Computed values

MoIrCo₃Ni₃ intermetallic in P4̄m2 / DFT-r2SCAN / unit-cell edge length a 3.634 angstrom / c 7.110 angstrom
BaRh₂Zn intermetallic in R3̄m, (112̄0)-oriented surface, 6.6-Å-thick slab / HSEsol / computed VBM–CBM gap 0.0 eV
FeCuSb₂Te₂ in Pmc2₁ / SOGGA (remark: not the ground state) / DOS within ~0.4 eV of E_F 0.641 states/eV per atom / DOS spin polarization near E_F -57.35 % / highest spin moment of any atom 2.351 μB
Ti₅Cu₃Al₂ intermetallic in P3m1, neutral Al_Cu defect (site 2 of 3), 40-atom simulation cell, with respect to the elemental phases / DFT-PBEsol / formation enthalpy -0.7 eV